ordered Si0.5Ge0.5 (space group No. 186) (+1% biaxial strain in the (10-10) plane, other dimensions held) was studied in HSE06, where its ⟨dNN⟩ equals 2.411 Å, its minimum first-shell coordination distance d_min of Ge equals 2.410 Å and its longest center-to-vertex distance in the Ge coordination polyhedron equals 2.441 Å. Within r2SCAN, Ir2HfB2 (space group No. 139) (on the lattice of HfCo2B2) is found to have a ⟨dNN⟩ of 2.044 Å and a ⟨dNN⟩ (Ir site, 4-fold coordination) of 2.140 Å. Sc2Ba3S6 (space group No. 139) (on the lattice of Ba3Lu2S6) was studied in r2SCAN, where its ⟨dNN⟩ equals 2.682 Å and its ⟨dNN⟩ (Sc site, 5-fold coordination) equals 2.545 Å. SrCaAuSb (space group F-43m) (+1.5% uniaxial strain along [100], other dimensions held) was studied in HSE06, where its ⟨dNN⟩ equals 3.335 Å, its minimum first-shell coordination distance d_min of Sb equals 3.340 Å and its longest center-to-vertex distance in the Sb coordination polyhedron equals 3.375 Å. Within r2SCAN, Ni2FeS4 (space group No. 12) (on the lattice of FeNi2Se4) is found to have a ⟨dNN⟩ of 2.377 Å and a mean distance between the S site and its first-shell neighbors of 2.469 Å. Within r2SCAN, Ga2SeTe2 (space group No. 44) (+3% biaxial strain in the (001) plane, other dimensions held) is found to have a ⟨dNN⟩ of 2.492 Å, a minimum first-shell coordination distance d_min of Te of 2.674 Å and a longest center-to-vertex distance in the Te coordination polyhedron of 2.702 Å. BiSb3P4Se4 (space group No. 1) (on the lattice of BiSb3P4S4) was studied in r2SCAN+D3(BJ), where its ⟨dNN⟩ equals 2.346 Å and its mean distance between the Se site and its first-shell neighbors equals 2.263 Å. Within r2SCAN, WPbCaO6 (space group No. 149) (on the lattice of SrPbWO6) is found to have a ⟨dNN⟩ of 2.033 Å and a ⟨dNN⟩ (Ca site, 6-fold coordination) of 2.531 Å. Within HSE06, KCsSe (space group No. 129) (on the lattice of CsKS) is found to have a ⟨dNN⟩ of 3.270 Å and a ⟨dNN⟩ (Se site, 9-fold coordination) of 3.484 Å. Within r2SCAN, Ga3AgBa (space group No. 119) (on the lattice of BaMgGa3) is found to have a ⟨dNN⟩ of 2.863 Å and a ⟨dNN⟩ (Ag site, 4-fold coordination) of 2.702 Å. Within r2SCAN, InTi2 (space group No. 63) (-2.25% biaxial strain in the (001) plane, other dimensions held) is found to have a ⟨dNN⟩ of 2.753 Å, a minimum first-shell coordination distance d_min of In of 2.818 Å and a longest center-to-vertex distance in the In coordination polyhedron of 3.082 Å. CdZn3Se4 (space group Pm) (on the lattice of MgZn3Se4) was studied in r2SCAN, where its ⟨dNN⟩ equals 2.454 Å and its ⟨dNN⟩ (Cd site, 4-fold coordination) equals 2.600 Å. Within r2SCAN, ordered Ta0.5Nb1.5Ni (space group No. 38) (-2.4% biaxial strain in the (100) plane, other dimensions held) is found to have a ⟨dNN⟩ of 2.569 Å, a minimum first-shell coordination distance d_min of Ni of 2.561 Å and a longest center-to-vertex distance in the Ni coordination polyhedron of 2.774 Å. Within r2SCAN, HfTa2B6 (space group No. 191) (on the lattice of Ta2NbB6) is found to have a ⟨dNN⟩ of 1.992 Å and a ⟨dNN⟩ (Hf site, 12-fold coordination) of 2.442 Å. GaIrTiZn (space group No. 216) (on the lattice of MgTiIrGa) was studied in PBEsol, where its ⟨dNN⟩ equals 2.674 Å and its ⟨dNN⟩ (Zn site, 8-fold coordination) equals 2.674 Å. Hg2Mg2STe2Se (space group Amm2) (on the lattice of Cd2Mg2STe2Se) was studied in r2SCAN, where its ⟨dNN⟩ equals 2.610 Å and its ⟨dNN⟩ (Hg site, 4-fold coordination) equals 2.732 Å. Within r2SCAN, ordered YP0.75Sb0.25 (space group No. 65) (on the lattice of Y4As3Sb) is found to have a ⟨dNN⟩ of 2.920 Å and a ⟨dNN⟩ (P site, 6-fold coordination) of 2.935 Å. Au6As3Te2Se (space group No. 8) was studied in PBEsol, where its ⟨dNN⟩ equals 2.581 Å, its c-axis lattice parameter equals 6.589 Å and its mean distance between the As site and its first-shell neighbors equals 2.758 Å. Within PBEsol, VTiHf2N (space group No. 123) (on the lattice of Hf2TiTaN) is found to have a ⟨dNN⟩ of 2.305 Å and a ⟨dNN⟩ (V site, 12-fold coordination) of 3.056 Å. PdRu7 (space group No. 229) (on the lattice of Fe7Pd) was studied in r2SCAN, where its ⟨dNN⟩ equals 2.518 Å and its ⟨dNN⟩ (Ru site, 8-fold coordination) equals 2.518 Å. Within r2SCAN, GaSr2PO6 (space group No. 87) (on the lattice of Sr2GaSbO6) is found to have a ⟨dNN⟩ of 2.004 Å and a ⟨dNN⟩ (P site, 6-fold coordination) of 1.816 Å. AlTaHfC (space group No. 187) (on the lattice of TiTaAlC) was studied in r2SCAN, where its ⟨dNN⟩ equals 2.327 Å and its ⟨dNN⟩ (Hf site, 3-fold coordination) equals 2.193 Å. Within r2SCAN, Co2N (space group No. 58) (+1.8% shear strain between [001] and [100]) is found to have a ⟨dNN⟩ of 1.861 Å, a minimum first-shell coordination distance d_min of Co of 1.861 Å and a longest center-to-vertex distance in the Co coordination polyhedron of 1.886 Å. LiAuCa (space group No. 44) (on the lattice of CaAuAg) was studied in r2SCAN, where its ⟨dNN⟩ equals 2.869 Å and its ⟨dNN⟩ (Li site, 10-fold coordination) equals 3.075 Å.